First-principles data

Compound, System, Functional, Remark, Result
a-Si3N4 with 4.3 NH2/nm² and 4.3 NH/nm², "HfCl4 adsorbed on a full inhibitor layer of butylamine (bound by BuNH2 → C4H11N*; 1.7 per nm²), less one molecule per cell,, supercell area of 1.16 nm²", transition-state theory on ωB97M-V//r²SCAN+rVV10, not checked against measurements; one patch of a glass that a learned potential made; the slab has a lower form; with estimated vibrations, Arrhenius activation energy of molecular desorption at 250 °C 2.92 eV; common logarithm of k_des in s⁻¹ for the molecularly adsorbed species leaving intact at 150 °C -16.0; common logarithm of k_des in s⁻¹ for the molecularly adsorbed species leaving intact at 250 °C -9.4; common logarithm of k_des in s⁻¹ for the molecularly adsorbed species leaving intact at 350 °C -4.9
amorphous Al2O3 with 7.2 OH groups/nm², "surface O atom (bonded to 3 Al; 3.8 Å below the adsorbate-free surface's top heavy atom) beside reacted ZnEt2 (split into C2H5Zn (on O) and C2H5 (on Al)), at a coverage of 0.45/nm²", PBEsol ΔSCF on r²SCAN+rVV10 geometries, "its lab check passed, but had no case like this; one small patch, and a learned potential made the glass; the surface is metastable, as it has a lower form; other products may be lower", "O 1s binding energy (referenced to the vacuum level of the adsorbate-free surface, calibrated to one measured line) 535.81 eV; O 1s relative binding energy (substrate line set to zero) -0.23 eV"
CH group replacing one S atom in a suspended 1T-HfS2 monolayer, -, HSE06, -, lowest-energy charge state for a mid-gap Fermi level -1 e; highest stable charge state 1 e; q_min (stable charge states) -1 e
rearranged OH-terminated amorphous SiO2 after adsorption of 1.4 HF/nm², "reaction HF(g) → HF(surface, split or whole), cell area 1.45 nm²", rev-vdW-DF2//r²SCAN+rVV10, "not checked against measurements; a rebuilt layer, which a real surface needn't reach; one patch of a glass that a learned potential made", mean energy of reaction for building up this coverage from zero -0.94 eV; interval-averaged reaction energy (coverage from 0.7/nm² to the current coverage) -0.79 eV
reaction Ru(PhEt)(chd)* → Ru(cyclo[CH2CHCHCHCHCH])(PhEt)* + H* on Ru(0001) precovered with 5.0 H per nm², "1.59 nm² cell, PhEt: ethylbenzene, chd: 1,3-cyclohexadiene", RPBE//rev-vdW-DF2, the search may have missed a lower arrangement of the layer; any barrier to entering the layer is left out, apparent activation energy relative to the gas-phase reactant 1.26 eV
amorphous In-Ga-Zn oxide (In:Ga:Zn = 10:1:1), O atom (of those within 4 Å) whose 1s level changes most at an O vacancy (charge 0), r²SCAN with a full core hole, such values missed their lab check; a learned potential made the glass; most sites may ionize in a larger cell; some sites include a lasting rearrangement of the glass, "O K-edge XAS center-of-mass shift vs. the same atom with no defect (avg. of 14 sites) -0.17 eV; shift of the intensity-weighted mean energy of the oxygen K-edge absorption from the same atom's defect-free value, minimum over 14 sites -0.60 eV; defect-induced shift of the O K-edge XAS centroid for the same atom (highest of 14 sites) 0.10 eV; 1σ spread in the O K-edge centroid shift across 14 sites 0.23 eV; shift of the intensity-weighted mean energy of the oxygen K-edge absorption from the same atom's defect-free value, averaged across the 3 sites where the absorber is bound to 2 In and 1 Ga -0.08 eV; shift of the centroid of the O K-edge absorption (relative to the same atom without the defect, mean over the 5 sites where it's bonded to 4 In) -0.18 eV"
clean Ir(111) surface, "Si atom (bonded to 4 O) of intact adsorbed Si(OEt)4, at a coverage of 0.98/nm²", RPBE ΔSCF on r²SCAN+rVV10 geometries, not checked against measurements, "core-level Si 2p3/2 binding-energy shift (relative to Si bonded to 4 O in gaseous Si(OEt)4, after adding the adsorbate-free surface's work function) 0.47 eV"
amorphous-phase InGaZnO4, "O atom (bonded to 1 In and 2 Zn; 3.26 Å from the defect) at an O vacancy (charge 0; the missing O was bonded to 1 In and 3 Zn; nearest metals Zn at 1.6 Å, Zn at 1.8 Å, In at 1.9 Å, Zn at 2.5 Å and Ga at 3.3 Å)", r2SCAN, such values missed their lab check; a learned potential made the glass, oxygen-17 quadrupolar coupling C_Q 5.27 MHz; η (EFG) 0.53